LiSr<sub>2</sub>Ge<sub>3</sub> (No. 69) was studied in r2SCAN+SOC (remark: The undoped crystal's own electrons and holes change the coefficient by 10 μV/K or more up to 10²⁰ per cm³ at 300 K, up to 10²¹ at 600 K and up to 10²¹ at 900 K, and the second set's often at heavier doping and lower temperature too. Those values, of which some even have their sign reversed, hang on the overlap, and on giving electrons and holes the same relaxation time. r2SCAN can close a real gap. HSE06 gives these bands no gap), where its undoped conductivity over relaxation time (c, 300 K) equals 26 ×10¹⁸ per Ω m s, its undoped conductivity over relaxation time (c, 600 K) equals 26 ×10¹⁸ per Ω m s and its undoped conductivity over relaxation time (c, 900 K) equals 27 ×10¹⁸ per Ω m s. HfAl<sub>4</sub>C<sub>4</sub> (No. 164) was studied in r2SCAN+SOC (remark: The undoped crystal's own electrons and holes change the coefficient by 10 μV/K or more up to 10²¹ per cm³ at 300 K, up to 10²¹ at 600 K and up to 10²¹ at 900 K, and the second set's often at heavier doping and lower temperature too. Those values, of which some even have their sign reversed, hang on the overlap, and on giving electrons and holes the same relaxation time. r2SCAN can close a real gap. HSE06 gives these bands no gap), where its undoped conductivity over relaxation time (300 K) equals 64 ×10¹⁸ per Ω m s, its undoped conductivity over relaxation time (600 K) equals 66 ×10¹⁸ per Ω m s and its undoped conductivity over relaxation time (900 K) equals 69 ×10¹⁸ per Ω m s. Within r2SCAN+SOC, sulvanite-type Cu<sub>3</sub>VTe<sub>4</sub> (No. 215) (remark: The undoped crystal's own electrons and holes change the coefficient by 10 μV/K or more up to 10¹⁸ per cm³ at 600 K and up to 10¹⁹ at 900 K, and the second set's often at heavier doping and lower temperature too. Those values hang on the gap, and on giving electrons and holes the same relaxation time. r2SCAN usually makes a gap too narrow. HSE06 gives these bands a gap of 1.00 eV) is found to have a undoped conductivity over relaxation time (600 K) of 0.028 ×10¹⁸ per Ω m s and a undoped conductivity over relaxation time (900 K) of 0.41 ×10¹⁸ per Ω m s. Within HSE06+SOC, HgCdS<sub>2</sub> (No. 160) is found to have a undoped conductivity over relaxation time (600 K) of 0.00011 ×10¹⁸ per Ω m s and a undoped conductivity over relaxation time (900 K) of 0.0076 ×10¹⁸ per Ω m s.